Computed values

Within DFT-r2SCAN, Pd4Pt5Sn4 (I4/m) is found to have a mean Bader charge on palladium atoms of -0.25 e, a mean Bader charge on platinum atoms of -0.61 e and a mean Bader charge on tin atoms of 1.01 e.